orthorhombic ordered Hf0.5Ti0.5O2 (No. 47) was studied in GGA-PBEsol, where its longest Hf–X distance (X = first-shell neighbor) equals 2.082 Å.